First-principles data

HSE06 run on fluorite-type PtSn₂ in Fm3̄m, Ru-on-Pt substitution, 1/8 substitution (remark: doubtful) finished: DOS near E_F (about ±0.4 eV) = 0.231 states/eV per atom
PBEsol run on iridium platinum antimonide IrPt₃Sb₈ in R3̄ (remark: doubtful) finished: DOS near E_F (about ±0.4 eV) = 0.406 states/eV per atom
MS1 run on intermetallic WPd₆Zn in P4/mmm finished: DOS near E_F (about ±0.4 eV) = 0.453 states/eV per atom
BEEF-vdW run on CrAl2 in Cmcm finished: DOS near E_F (about ±0.4 eV) = 0.461 states/eV per atom, largest local magnetic moment (spin contribution) = 1.941 Bohr magnetons
r2SCAN run on Hf3ZrCo4Zn4 in Cm finished: DOS near E_F (about ±0.4 eV) = 0.530 states/eV per atom, alloy formation enthalpy from the Cmcm parent compounds ZrCoZn and HfCoZn = 0.857 meV per atom
PBEsol run on intermetallic Mo₇Ag in C2/m finished: DOS near E_F (about ±0.4 eV) = 0.726 states/eV per atom
LDA run on Zr₂N₂Te in P3̄m1, neutral vacancy on the N sublattice, 30 atoms per supercell finished: DOS near E_F (about ±0.4 eV) = 0.212 states/eV per atom
r2SCAN run on yttrium indium oxide Y₆In₂O in Fm3̄m, neutral vacancy on the In sublattice, 36 atoms per supercell finished: DOS near E_F (about ±0.4 eV) = 0.934 states/eV per atom